Computed values

formula; space group; case; theory; remark; result
In-Ga-Zn oxide (amorphous, 2:1:1 metal atomic ratio); -; O atom (bonded to 1 In and 2 Ga at 1.80 to 2.02 Å), melt-quench model no. 4, without defects; DFT-r2SCAN; "such values missed their lab check; a learned potential made the glass"; "¹⁷O quadrupole coupling C_Q (eQV_zz/h) 4.64 MHz; electric-field-gradient (EFG) asymmetry η 0.80"
lanthanum–germanium co-doped tetragonal ZrO2 (P42/nmc), on 12.5% and 6.25% of cation sites respectively, with 3.12% of O sites vacant as compensation; -; fully relaxed Zr26La4Ge2O62 supercell, one special quasi-random structure; r2SCAN+rVV10; the tetragonal cell is distorted, and is tetragonal only on average; "effective coordination number of oxygen 3.0; average bond length lav of O 2.122 Å"
α-quartz SiO2(0001) with 9.7 geminal silanols per nm²; -; intact adsorbed AlEt3, coverage 0.70 per nm²; r2SCAN on r2SCAN+rVV10 geometries; -; vacuum-level shift upon adsorption (vs. the adsorbate-free surface) 0.21 eV
the Ru adatom on Al/Ru-terminated Os2Al3-type Ru2Al3(112); -; ideal cut, lowest-energy termination; PBEsol + transition-state theory with r2SCAN vibrations; "the same calculation in r2SCAN missed its lab check on pure metals' adatoms; a lower path may exist; this ideal face wouldn't be stable in equilibrium; uses lower magnetic states in which it wasn't relaxed"; "decimal logarithm of the defect diffusivity in cm²/s for surface migration across [-110] at 300 °C -18.6; log10 [δ_sD_s (cm³/s)] across [-110], 100 °C, stoichiometric compound -51.8; log10 [δ_sD_s (cm³/s)] across [-110], 300 °C, stoichiometric compound -37.0; log10 [δ_sD_s (cm³/s)] across [-110], 400 °C, stoichiometric compound -33.0"
pristine (010) facet of Pnma NiSi (smallest lattice constant b); -; "surface Ni atom (bonded to 5 Si, and to Mg of the adsorbate; 0.1 Å below the adsorbate-free surface's top heavy atom) beside intact adsorbed MgCp2, coverage 0.89 × 10¹⁴ cm⁻²"; RPBE ΔSCF on r2SCAN+rVV10 geometries; "its lab check passed, but had no case like this; the thin slab distorts; the surface is metastable, as it has a lower form; partly dissociated, with a bond stretched by over 18%; at best metastable, as a reacted form is lower"; Ni 2p3/2 relative binding energy (substrate line set to zero) -0.55 eV
rutile TiO2; P42/mnm; H_i–H_i pair, charge 0, spin 1, about C1 symmetry, nucleus: Ti with 6 O at 1.98 to 2.04 Å, with the most spin; DFT-HSE06; not checked against measurements; "e²qQ/h of ⁴⁷Ti 37.0 MHz; EFG asymmetry (Vxx − Vyy)/Vzz 0.06"
Si2CN4; Aea2; Ga on Si's site; DD-RSH-CAM; this charge state isn't settled; "nearest-neighbor Ga-N distance (charge state 0) 1.85 Å; off-center displacement of Ga (charge state 0) 0.07 Å; nearest-neighbor Ga-N distance (charge state -1) 1.86 Å; off-center displacement of Ga (charge state -1) 0.08 Å; nearest-neighbor Ga-N distance (charge state -3) 1.85 Å; off-center displacement of Ga (charge state -3) 0.10 Å"
β-Si3N4; -; Al_Si defect, charge 0, spin 1/2, about Cs symmetry, nucleus: Al with 4 N at 1.81 to 1.91 Å, part of the defect, 1.91 Å from the atom with the most spin; DD-PBE0 on HSE06 geometries; the isotropic part lacks core polarization; "isotropic ²⁷Al HFCC -19.2 MHz; b(²⁷Al) = (A∥ − A_iso)/2 0.44 MHz"